We ran vdW-DF3-opt1 on Sc2Cu2Zn3 in C2/m, no. 12 (remark: doubtful: it includes the strain energy of another functional's geometry) and found that its E_f is -0.3 eV/atom.